Within HSE06, the Al(Zr)–N(O) center in Hf1 O4 Zr1 (space group Pc) (polar orthorhombic phase, Hf and Zr in alternate (001) planes, charge -1, spin 1/2, on the O site with 1 Hf and 2 Zr at a mean 2.11 Å, about C1 symmetry, nucleus: O with 1 Al at 2.01 Å, 1 Zr at 2.01 Å and 1 Hf at 2.12 Å, 2.64 Å from the atom with the most spin) is found to have a site-projected net spin of p character (PAW sphere) of 0.018 electrons.
Within HSE06, Al on Hf's site next to N on O's site in HfO2 (space group Pca21) (charge +1, spin 1/2, on the O site with 3 Hf at a mean 2.10 Å, about C1 symmetry, nucleus: O with 1 N at 1.41 Å and 2 Hf at 2.15 to 2.27 Å, 1.41 Å from the atom with the most spin) (remark: the electron may be partly the host's own) is found to have a site-projected net spin of p character (PAW sphere) of 0.067 electrons.